| crystal | symmetry | functional | distance to the next valence band [eV] |
|---|---|---|---|
| Fr4KLiGa2F12 | R-3m | DFT-r2SCAN | 0.00 |
| trigonal Cs3PbHg2Cl9 | P-3m1 | r2SCAN+rVV10 | 1.49 |
| monoclinic magnesium tetrafluoroborate | C2/m | r2SCAN+rVV10 | 0.02 |
| monoclinic K3BeZr6Cl15 | C2/c | r2SCAN+rVV10 | 0.06 |
| rhombohedral Mg2ScSbO6 | R3 | DFT-r2SCAN | 0.01 |
| Rb2TlInBr4 | P2/m | r2SCAN+rVV10 | 0.61 |
| rhombohedral Na2LiHoCl6 | R3 | r2SCAN+rVV10 | 0.01 |
| monoclinic Li4PdZrO6 | C2 | DFT-r2SCAN | 0.12 |
| rhombohedral Li4Ho3YS8 | R-3m | DFT-r2SCAN | 0.05 |
| triclinic Hg7InS6Cl5 | P-1 | r2SCAN+rVV10 | 0.06 |
| rhombohedral Sn2SeI2 | R-3m | r2SCAN+rVV10 | 1.68 |
| orthorhombic RbLiThO3 | Cmcm | DFT-r2SCAN | 0.18 |
| Ba3Ga2O6 | I4/mmm | DFT-r2SCAN | 0.00 |
| orthorhombic PZT 20/80 | Cmm2 | DFT-r2SCAN | 0.02 |
| tetragonal Cu2MgSiTe4 | I-42m | r2SCAN+rVV10 | 0.00 |
| HoAlF6 | Fm-3m | DFT-r2SCAN | 0.00 |